Simulation summary

vacuum-separated HfO2 (011) slab containing 8 cation planes and constructed from the non-centrosymmetric orthorhombic structure (space group Pca2_1), [001] polar axis, nitrogen replacing surface oxygen, 1 × (2 N for 3 O) per face per 37 Å² / r²SCAN+rVV10 (remark: not checked against measurements) / change from the bulk in the spacing between cation layers 1 and 2 (counted from the polarization's positive face): -9.1 % / change from the bulk in the spacing between cation layers 2 and 3 (counted from the polarization's positive face): 0.8 % / change from the bulk in the spacing between cation layers 3 and 4 (counted from the polarization's positive face): -4.7 % / change from the bulk in the spacing between cation layers 4 and 5 (counted from the polarization's positive face): 2.9 % / change from the bulk in the spacing between cation layers 5 and 6 (counted from the polarization's positive face): 2.4 % / change from the bulk in the spacing between cation layers 6 and 7 (counted from the polarization's positive face): -2.5 %